Calculated properties

monoclinic HfO2, Sr-on-Hf substitution, total magnetic moment 0 μB for q = 0 and 1 μB for q = -1, metastable configuration at q = -1 by HISS (remark: one charge is never the lowest (negative U); the carrier changes its orbital on the way; one vibration describes it poorly; the host also self-traps holes; such barriers missed their lab check, and real ones can be far lower) → classical hole capture barrier at charge -1 from the configuration coordinate diagram 0.74 eV